Simulation summary

## Pd3SrZn2(20-21) slab (space group P6/mmm)
DFT (r2SCAN) results
surface energy σ: 1.19 J/m2

## Fe4CoSiB2 (space group I4/mcm), (112) surface
DFT (r2SCAN) results
surface energy σ: 2.24 J/m2

## Ba4LaO5(130) slab (space group I4)
r2SCAN+rVV10 results
surface energy σ: 0.56 J/m2

## AgScSe2(10-12) slab (space group P-3m1)
DFT (r2SCAN) results
surface energy σ: 0.35 J/m2

## Cs2GeLi2O4(001) slab (space group P-1)
DFT (r2SCAN) results
surface energy σ: 0.32 J/m2

## B2OsSc(201) slab (space group Pnma)
DFT (r2SCAN) results
surface energy σ: 2.60 J/m2

## Ag3Al(3-2-12) slab (space group R3)
DFT (r2SCAN) results
surface energy σ: 1.17 J/m2

## Sc4Zn3Ga (space group R-3m), (11-20) surface
DFT (r2SCAN) results
surface energy σ: 1.44 J/m2

## O25P6Si5(2-1-16) slab (space group R-3)
r2SCAN+rVV10 results
surface energy σ: 1.32 J/m2

## Ag2HgS2SnTe2(20-1) slab (space group C2)
DFT (r2SCAN) results
remark: perhaps lowered by a distortion
surface energy σ: 0.29 J/m2

## NaHg2In2 (space group I4/mmm), (112) surface
DFT (r2SCAN) results
surface energy σ: 0.34 J/m2

## Cu3InTe4(0001) slab (space group P3m1)
DFT (r2SCAN) results
remark: perhaps lowered by a distortion
surface energy σ: 0.19 J/m2

## S3SrV(100) slab (space group Cmc2_1)
DFT (r2SCAN) results
surface energy σ: 0.26 J/m2

## chalcopyrite As2CdSi(103) slab (space group I-42d)
DFT (r2SCAN) results
surface energy σ: 0.76 J/m2

## stannite CdCu2GeTe4(110) slab
r2SCAN+rVV10 results
remark: may be polar
surface energy σ: 0.53 J/m2

## AgCd2InS4 (space group Cm), (11-2) surface
r2SCAN+rVV10 results
surface energy σ: 0.58 J/m2